Calculated properties

| Formula | Case | Functional | Remark | Oxygen-17 quadrupolar coupling C_Q [MHz] |
|---|---|---|---|---|
| InGaZnO$_4$ (amorphous) | O atom (bonded to 1 Ga and 3 Zn at 1.89 to 2.17 Å), defect-free, melt-quenched sample 5 | LAK on r²SCAN geometries | such values missed their lab check; a learned potential made the glass | 4.26 |